{"formula": "PtK₂O₄", "sg": "I4/mmm, #139", "xc": "DFT (r2SCAN)", "density ρ [g/cm³]": 4.16, "cohesive energy (E_coh) [eV/atom]": 3.56}
{"formula": "AlBeMgCuS₄", "sg": "P2₁, #4", "xc": "DFT (r2SCAN)", "density ρ [g/cm³]": 2.86, "E_compound − E_competing phases [meV per atom]": 42, "cohesive energy (E_coh) [eV/atom]": 4.27}
{"formula": "MgHg2", "sg": "P-3m1", "xc": "r2SCAN+U+rVV10", "density ρ [g/cm³]": 10.74, "E_compound − E_competing phases [meV per atom]": 36, "DOS at E_F [per eV per atom]": 0.35}
{"formula": "ruthenium trioxide", "sg": "R3̄c, #167", "xc": "DFT (r2SCAN)", "density ρ [g/cm³]": 5.65, "cohesive energy (E_coh) [eV/atom]": 4.48, "DOS at E_F [per eV per atom]": 0.441}
{"formula": "GaAl3N4", "sg": "Cm", "xc": "DFT (r2SCAN)", "density ρ [g/cm³]": 4.03, "E_compound − E_competing phases [meV per atom]": 5, "cohesive energy (E_coh) [eV/atom]": 5.48}
{"formula": "In₃Ca₉O₂", "sg": "C2/m, #12", "xc": "DFT (r2SCAN)", "density ρ [g/cm³]": 3.39, "E_compound − E_competing phases [meV per atom]": 22, "cohesive energy (E_coh) [eV/atom]": 3.48, "DOS at E_F [per eV per atom]": 0.32}
{"formula": "Zr₂YN₃", "sg": "P3̄m1, #164", "xc": "DFT (r2SCAN)", "density ρ [g/cm³]": 6.79, "E_compound − E_competing phases [meV per atom]": 10, "cohesive energy (E_coh) [eV/atom]": 6.94, "DOS at E_F [per eV per atom]": 0.26}
{"formula": "Ga3AsS3", "sg": "Cm", "xc": "r2SCAN+rVV10", "density ρ [g/cm³]": 4.21, "E_compound − E_competing phases [meV per atom]": 25, "cohesive energy (E_coh) [eV/atom]": 3.74}
{"formula": "Ac₃SbAsN", "sg": "P2₁/c, #14", "xc": "r2SCAN+rVV10", "density ρ [g/cm³]": 7.76, "E_compound − E_competing phases [meV per atom]": 70, "cohesive energy (E_coh) [eV/atom]": 5.21}
{"formula": "RbSc22C17", "sg": "P-1", "xc": "DFT (r2SCAN)", "density ρ [g/cm³]": 3.38, "cohesive energy (E_coh) [eV/atom]": 5.99, "DOS at E_F [per eV per atom]": 0.363}
{"formula": "chromium molybdate", "sg": "Pbcn, #60", "xc": "DFT (r2SCAN)", "density ρ [g/cm³]": 4.35, "E_compound − E_competing phases [meV per atom]": 45, "cohesive energy (E_coh) [eV/atom]": 5.57}
{"formula": "NaLiGa4", "sg": "Immm", "xc": "r2SCAN+rVV10", "density ρ [g/cm³]": 4.66, "E_compound − E_competing phases [meV per atom]": 56, "cohesive energy (E_coh) [eV/atom]": 2.68, "DOS at E_F [per eV per atom]": 0.32}
{"formula": "Li2HfN2", "sg": "P-3m1", "xc": "r2SCAN+D4", "density ρ [g/cm³]": 7.46, "E_compound − E_competing phases [meV per atom]": -114}
{"formula": "aluminum telluride", "sg": "P3̄m1, #164", "xc": "r2SCAN+rVV10", "density ρ [g/cm³]": 4.39, "E_compound − E_competing phases [meV per atom]": 34, "cohesive energy (E_coh) [eV/atom]": 3.48, "observed": "Al2Te3 (hexagonal, P63mc): density 4.5 g/cm³; Al2Te3 (phase not stated): cohesive energy 3.36 eV per atom (heats of formation)"}
{"formula": "NaTlF4", "sg": "P4/mmm", "xc": "r2SCAN+rVV10", "density ρ [g/cm³]": 6.61, "E_compound − E_competing phases [meV per atom]": -16, "cohesive energy (E_coh) [eV/atom]": 3.59}
{"formula": "Mn₄BBi₂", "sg": "I4/mcm, #140", "xc": "DFT (r2SCAN)", "density ρ [g/cm³]": 8.80, "E_compound − E_competing phases [meV per atom]": 158, "cohesive energy (E_coh) [eV/atom]": 3.38, "DOS at E_F [per eV per atom]": 0.55}
{"formula": "IrBi₃Si₄Te₁₂", "sg": "R3, #146", "xc": "r2SCAN+rVV10", "density ρ [g/cm³]": 6.45, "cohesive energy (E_coh) [eV/atom]": 3.42}
{"formula": "In₅Tl₄KSe₁₀", "sg": "I4/mcm, #140", "xc": "r2SCAN+rVV10", "density ρ [g/cm³]": 6.60, "E_compound − E_competing phases [meV per atom]": 0, "cohesive energy (E_coh) [eV/atom]": 3.27}
{"formula": "Y4MgGeSi2", "sg": "I4/mcm", "xc": "DFT (r2SCAN)", "density ρ [g/cm³]": 4.53, "E_compound − E_competing phases [meV per atom]": 23, "cohesive energy (E_coh) [eV/atom]": 4.71, "DOS at E_F [per eV per atom]": 0.64}
{"formula": "RuAgBa₂O₆", "sg": "C2/m, #12", "xc": "DFT (r2SCAN)", "density ρ [g/cm³]": 6.69, "E_compound − E_competing phases [meV per atom]": 32, "cohesive energy (E_coh) [eV/atom]": 4.78}
{"formula": "Ta₂SrBaO₄N₂", "sg": "Pmma, #51", "xc": "r2SCAN+rVV10", "density ρ [g/cm³]": 8.43, "E_compound − E_competing phases [meV per atom]": 5, "cohesive energy (E_coh) [eV/atom]": 6.92}
{"formula": "Al₈Tc₉Ge₁₀", "sg": "I4mm, #107", "xc": "DFT (PBEsol)", "density ρ [g/cm³]": 7.98, "E_compound − E_competing phases [meV per atom]": 15, "DOS at E_F [per eV per atom]": 0.20}
{"formula": "ZrHfThN₄", "sg": "Cmc2₁, #36", "xc": "DFT (r2SCAN)", "density ρ [g/cm³]": 9.85, "cohesive energy (E_coh) [eV/atom]": 7.18, "DOS at E_F [per eV per atom]": 0.017}
{"formula": "Ni₉Co₁₂Te₄", "sg": "P4mm, #99", "xc": "DFT (r2SCAN)", "density ρ [g/cm³]": 8.53, "E_compound − E_competing phases [meV per atom]": 60, "cohesive energy (E_coh) [eV/atom]": 4.33, "DOS at E_F [per eV per atom]": 0.55}
{"formula": "Mo₂NbC₂O₂", "sg": "P3̄m1, #164", "xc": "DFT (r2SCAN)", "density ρ [g/cm³]": 7.18, "E_compound − E_competing phases [meV per atom]": 341, "cohesive energy (E_coh) [eV/atom]": 6.46, "DOS at E_F [per eV per atom]": 0.48}
{"formula": "RhPdSe₂S₂", "sg": "Pca2₁, #29", "xc": "DFT (r2SCAN)", "density ρ [g/cm³]": 6.31, "E_compound − E_competing phases [meV per atom]": 65, "cohesive energy (E_coh) [eV/atom]": 3.80, "DOS at E_F [per eV per atom]": 0.45}
{"formula": "CdMgTe₂", "sg": "I4̄2d, #122", "xc": "DFT (r2SCAN)", "density ρ [g/cm³]": 4.72, "E_compound − E_competing phases [meV per atom]": 2, "cohesive energy (E_coh) [eV/atom]": 2.64}
{"formula": "bismuthyl nitrate", "sg": "Ibca, #73", "xc": "optB86b-vdW", "density ρ [g/cm³]": 6.31, "E_compound − E_competing phases [meV per atom]": -33, "observed": "BiO(NO3) (phase not stated): density 4.93 g/cm³ (298 K)"}
{"formula": "Ga₂ZnTa", "sg": "Cmmm, #65", "xc": "DFT (r2SCAN)", "density ρ [g/cm³]": 10.23, "E_compound − E_competing phases [meV per atom]": 70, "cohesive energy (E_coh) [eV/atom]": 3.92, "DOS at E_F [per eV per atom]": 0.29}
{"formula": "Ti₉C₆Sb₂", "sg": "P3̄1m, #162", "xc": "DFT (r2SCAN)", "density ρ [g/cm³]": 5.32, "E_compound − E_competing phases [meV per atom]": 42, "cohesive energy (E_coh) [eV/atom]": 6.30, "DOS at E_F [per eV per atom]": 0.42}
{"formula": "MnLa₃Si₅", "sg": "Fdd2, #43", "xc": "DFT (r2SCAN)", "density ρ [g/cm³]": 5.16, "E_compound − E_competing phases [meV per atom]": 27, "cohesive energy (E_coh) [eV/atom]": 4.96, "DOS at E_F [per eV per atom]": 0.39}
{"formula": "PbO2", "sg": "P2/m", "xc": "DFT (r2SCAN)", "density ρ [g/cm³]": 8.34, "E_compound − E_competing phases [meV per atom]": 64, "cohesive energy (E_coh) [eV/atom]": 3.73, "DOS at E_F [per eV per atom]": 0.07, "observed": "PbO2 (P42/mnm): cohesive energy 970.7 kJ/mol (298.15 K, atomisation enthalpy at 298 K); PbO2 (β, P42/mnm): density 9.375 g/cm³ (single crystal)"}